Compound, Symmetry, Functional, Remark, Formation energy per atom [eV/atom]
MoRu2Al, P4/mmm, HSE06, doubtful: it includes the strain energy of another functional's geometry, -0.5
TiSn3C4, R3m, revTPSS, doubtful: it includes the strain energy of another functional's geometry, 0.5